First-principles data

Task: estimate the r²SCAN+U result for KNiCl3 (P63/mmc).
Answer: crystal density 2.81 g cm⁻³ and energy above the convex hull of competing phases -10 meV atom⁻¹